Computed values

the gas-phase dissociation Si(nPr)Cl⁺ → Si(nPr) + Cl⁺ / ωB97M-V//ωB97X-D3(BJ) (remark: not checked against measurements) / dissociation energy at 0 K: 9.43 eV
gas-phase dissociation Cu(acac)(OH2)⁺ → Cu(OH2)⁺ + acac, acac: acetylacetonato / ωB97M-V//ωB97X-D3(BJ) (remark: not checked against measurements; the double hybrid and the other functionals disagree; a structure keeps a stray imaginary mode) / dissociation energy at 0 K: 3.28 eV
the gas-phase dissociation SiF3(NEt2)⁻ → SiF2(NEt2)⁻ + F / ωB97M-V//ωB97X-D3(BJ) (remark: not checked against measurements; the ion is at best metastable; a dipole-bound anion wouldn't show in this basis) / dissociation energy at 0 K: 4.29 eV
the gas-phase dissociation Hf(MeCp)2(OMe)⁺ → Hf(MeCp)2 + OCH3⁺ (rearranged) / ωB97M-V//ωB97X-D3(BJ) (remark: not checked against measurements; a ground state's spin is unsure) / dissociation energy at 0 K: 7.05 eV
gas-phase dissociation NHSiMe3⁻ → (CH3)2SiNH⁻ + CH3, parent molecule: trimethylsilylaminyl radical / ωB97M-V//ωB97X-D3(BJ) (remark: not checked against measurements) / dissociation energy at 0 K: 3.61 eV
gas-phase dissociation W(NtBu)2(NMe2)⁺ → W(NtBu)(NMe2)⁺ + NtBu / ωB97M-V//ωB97X-D3(BJ) (remark: not checked against measurements; a ground state's spin is unsure; spin-contaminated) / dissociation energy at 0 K: 5.26 eV
gas-phase dissociation SnMe2(tBu)⁺ → SnMe(tBu) + CH3⁺ / ωB97M-V//ωB97X-D3(BJ) (remark: not checked against measurements) / dissociation energy at 0 K: 5.32 eV
the gas-phase dissociation MoCp2Br2⁻ (in loosely held pieces) → MoCp2Br + Br⁻ / ωB97M-V//ωB97X-D3(BJ) (remark: not checked against measurements) / dissociation energy at 0 K: 0.91 eV
gas-phase dissociation SnMeBr2⁺ → SnMeBr⁺ + Br / ωB97M-V//ωB97X-D3(BJ) (remark: not checked against measurements) / dissociation energy at 0 K: 2.79 eV
the gas-phase dissociation AcOEt⁺ → CH3CHOC(O)CH3 + H⁺, parent molecule: ethyl acetate / ωB97M-V//ωB97X-D3(BJ) (remark: not checked against measurements) / dissociation energy at 0 K: 7.67 eV
the gas-phase dissociation CoCp(CNMe)⁺ → Co(CNMe) + Cp⁺, CNMe: methyl isocyanide / ωB97M-V//ωB97X-D3(BJ) (remark: not checked against measurements; spin-contaminated) / dissociation energy at 0 K: 6.10 eV
gas-phase reaction Y(NH₂)₂⁻ → Y(NH₂) + NH₂⁻ / ωB97M-V//ωB97X-D3(BJ) (remark: not checked against measurements) / dissociation energy at 0 K: 3.67 eV
gas-phase reaction IrO₂(OH)₂⁻ → IrO₂(OH) + OH⁻ / ωB97M-V//ωB97X-D3(BJ) (remark: not checked against measurements; unsure, as CCSD(T) disagrees) / dissociation energy at 0 K: 2.89 eV
gas-phase dissociation FeH2(CO)2⁺ (rearranged) → FeH2(CO) + CO⁺ / ωB97M-V//ωB97X-D3(BJ) (remark: not checked against measurements; a ground state's spin is unsure) / dissociation energy at 0 K: 8.83 eV
the gas-phase dissociation SnEt2Cl⁻ → SnEtCl + C2H5⁻ / ωB97M-V//ωB97X-D3(BJ) (remark: not checked against measurements) / dissociation energy at 0 K: 3.79 eV
gas-phase dissociation ZrF4(OH2)⁺ (in loosely held pieces) → ZrF4⁺ + H2O / ωB97M-V//ωB97X-D3(BJ) (remark: not checked against measurements; DFT may falsely share the charge between the ion's pieces) / dissociation energy at 0 K: 2.70 eV